[r²SCAN] Na2Se (P63/mmc), on the lattice of Na2S: bulk modulus = 45 GPa
[DFT-LDA] LiGaO2 (Pna21) (remark: doubtful: it includes the strain energy of another functional's geometry): formation energy = -2.22 eV/atom
[EAM (force field)] FeCo9 (Amm2, no. 38), uniaxial [010] strain of -1%: energy relative to the unstrained cell = 0.408 meV/atom, uniaxial stress, positive in tension = -1.589 GPa
[LAK] AgCdVO4 (Pnma, no. 62), uniaxial [001] strain of -2.4%: calculated smallest direct gap = 2.509 eV
[PET-OMAD-S+D3(BJ) (machine-learned potential)] RbAlSiO4 (P6_3, no. 173), under uniaxial strain of +3% in the [11-20] direction, other dimensions fixed: energy relative to the unstrained cell = 3.986 meV/atom, uniaxial stress, positive in tension = 2.884 GPa
[GW (G0W0 from PBE)] ordered Mg0.5Zn0.5O (P4/mmm, no. 123), under uniaxial strain of +2% in the [100] direction, other dimensions fixed: calculated band gap = 3.42 eV; vs observed: Mg0.5Zn0.5O (alloy): band gap 4.5 eV (film)
[HSE] CaSc2Sn2 (P4mm, no. 99) (remark: doubtful: the step to a band edge, which was taken from another method's bands, may not hold here): calculated band gap = 0.54 eV
[GGA-PBEsol] YHg (Pm-3m, no. 221) (remark: without LO-TO splitting): highest zone-center phonon frequency = 101 cm-1